First-principles data

Au2Ga5 (space group C2/c), (001) surface, 4.9 Å film | r2SCAN | electron work function: 4.49 eV
MgIn8 (space group I4/mmm) | HSE06 | calculated band gap: 0.00 eV
ordered ScAs0.25Sb0.75 (space group Cmmm), neutral H interstitial (H_i), 32-atom supercell, elemental reference states | PBEsol | E_f: 0.76 eV
Ge3La2SnZn4 (space group P-4m2) | AM05 | N(E) within ~0.4 eV of E_F: 0.405 states/eV per atom
HfTaS3Se (space group Pm), sheet, 1 layer | TM (remark: doubtful) | N(E) within ~0.2 eV of E_F: 0.385 states/eV per atom
GeSeSnTe (010) (space group R3m), t_film = 10.4 Å | PBEsol | calculated smallest valence-to-conduction band gap at the same k-point: 0.572 eV
K2Li2SeTe (space group P4mm), Bi incorporated on the Te sublattice (BiTe), 1 of 4 replaced | HSE06 | calculated widest gap in the density of states around E_F: 1.721 eV | calculated energy separation between the highest filled and lowest empty states: 0.000 eV | net magnetic moment of the simulation cell (spin only): 1 μB | largest atomic spin magnetic moment: 0.358 μB
Nb2Pt9Al (space group P4/mmm) | HSE06 | N(E) within ~0.4 eV of E_F: 0.540 states/eV per atom
SrFeO2Cl (space group C2/m), (110) surface, 10.8 Å film | PBEsol (remark: not the ground state) | EA: 3.90 eV
Sn3Y5 (101) (space group I4/mcm), t_film = 8.1 Å | r2SCAN | electron work function: 3.35 eV
GeHfO8Sn2 (space group Immm) | PBEsol | bulk modulus B_0: 203 GPa
Ti2ZnGe3 (space group Amm2), (010) surface, 3.7 Å film | r2SCAN | surface energy γ: 1.62 J/m2